Calculated properties

Task: estimate the PBEsol ΔSCF on r2SCAN+rVV10 geometries result for an O atom (bonded to C, and to Si of the surface) of intact adsorbed butanal on NH2/NH-terminated a-Si3N4 (4.3 NH2 nm⁻², 4.3 NH nm⁻²) (adsorbed at a surface density of 0.86 × 10¹⁴ per cm²) (remark: its lab check passed, but had no case like this; one small patch, and a learned potential made the glass; the surface is metastable, as it has a lower form; at best metastable, as a reacted form is lower).
Answer: O 1s core-level binding energy (CLBE, from the surface's pre-adsorption vacuum level, aligned to one measured peak) 535.21 eV

Q: What does ωB97M-V/SMD//B3LYP-D4 with no outer waters give for [Zn(SO4)(OH)(H2O)4]- in aqueous media (octahedral, singlet, ligand bound by 1 sulfuryl O; ligand, in any protonation state: sulfate)?
A: The Wiberg bond order from Zn to the ligand's sulfuryl O is 0.13, the Wiberg bond index (WBI) between Zn and the hydroxo ligand is 0.22, the smallest Wiberg bond order among the Zn–OH2 bonds is 0.08 and the maximum Zn–OH₂ Wiberg bond index is 0.10.

Task: estimate the r2SCAN result for an O atom (bonded to 3 In; 2.99 Å from the defect) at an O vacancy holding one H (charge -1; as H on metal; the missing O was bonded to 1 In, 1 Ga and 2 Zn; nearest metals Ga at 1.7 Å, Zn at 2.0 Å, Zn at 2.4 Å, In at 3.1 Å and Ga at 3.2 Å) in amorphous form of InGaZnO4 (remark: not checked against measurements; a learned potential made the glass; it may ionize in a larger cell; metals trap two of the electrons, and in HSE06 such forms are almost never as stable as charge +1; without the cell's charged background, about 0.2 eV higher per unit of positive charge; with the core hole its sign may differ).
Answer: initial-state contribution to the O 1s binding energy shift from the average over O atoms in the defect-free film -0.57 eV and O 1s binding energy shift in the initial-state approximation, relative to the same atom without the defect -0.29 eV

Q: What does transition-state theory on optB88-vdW//r2SCAN+rVV10 give for the reaction HfCp(NMe2)3 → Hf(C5H5)(NMe2)2* + NMe2* (HfCp(NMe2)3 = (cyclopentadienyl)tris(dimethylamido)hafnium) at a full inhibitor layer of pyridine (bound by pyridine → pyridine*; 2.5 per nm²) on bare Ru(0001) (1.57 nm² cell, gas at 10 Pa) (remark: not checked against measurements; the inhibitors move aside, over an unknown barrier; with estimated vibrations)?
A: The log k (base 10, k in s⁻¹) for the surface reaction from the adsorbed state at 250 °C is -5.7.